Crystal & Space group & Theory & Result \\
\hline
Mg₆AuIn & P4/mmm, no. 123 & r2SCAN & electrons per atom (filled shells, Au 5d) 9.8; band centre from the Fermi level (filled shells, Au 5d) -5.10 eV; electrons per atom (filled shells, In 5s) 1.7; band centre from the Fermi level (filled shells, In 5s) -5.66 eV; electrons per atom (filled shells, In 5p) 3.7; band centre from the Fermi level (filled shells, In 5p) -2.54 eV \\
CsAcO2 & R-3m & r2SCAN & electrons per atom (filled shells, O 2p) 4.9; band centre from the valence band top (filled shells, O 2p) -1.02 eV \\
CuAl₅Se₈ & C2, no. 5 & r2SCAN & electrons per atom (filled shells, Cu 3d) 9.8; band centre from the valence band top (filled shells, Cu 3d) -1.09 eV; electrons per atom (filled shells, Al 3p) 1.6; electrons per atom (filled shells, Se 4p) 4.6; band centre from the valence band top (filled shells, Se 4p) -3.31 eV \\
RbAgYF₅ & C2/c, no. 15 & r2SCAN & electrons per atom (filled shells, F 2p) 5.7; band centre from the valence band top (filled shells, F 2p) -3.37 eV \\
Tl₃BSeS₂ & P2₁/m, no. 11 & r2SCAN+rVV10 & electrons per atom (filled shells, Tl 6s) 1.8; band centre from the valence band top (filled shells, Tl 6s) -4.58 eV; electrons per atom (filled shells, Tl 6p) 1.0; electrons per atom (filled shells, B 2p) 2.3; electrons per atom (filled shells, Se 4p) 4.4; band centre from the valence band top (filled shells, Se 4p) -2.30 eV \\
churchite-type YPO₄·2H₂O & - & r2SCAN+rVV10 & electrons per atom (filled shells, O 2p) 5.0; band centre from the valence band top (filled shells, O 2p) -2.55 eV \\
La₃Ru₂Pd & P4/mmm, no. 123 & r2SCAN & electrons per atom (filled shells, La 5d) 2.2; band centre from the Fermi level (filled shells, La 5d) -2.05 eV; electrons per atom (filled shells, La 4f) 0.2; band centre from the Fermi level (filled shells, La 4f) -1.40 eV; electrons per atom (filled shells, Ru 4d) 7.4; band centre from the Fermi level (filled shells, Ru 4d) -1.47 eV \\
Ca₃Rh₄Ge₄ & I4̄3m, no. 217 & r2SCAN & electrons per atom (filled shells, Rh 4d) 8.5; band centre from the Fermi level (filled shells, Rh 4d) -2.91 eV; electrons per atom (filled shells, Ge 4s) 1.5; band centre from the Fermi level (filled shells, Ge 4s) -9.15 eV; electrons per atom (filled shells, Ge 4p) 3.1; band centre from the Fermi level (filled shells, Ge 4p) -3.28 eV \\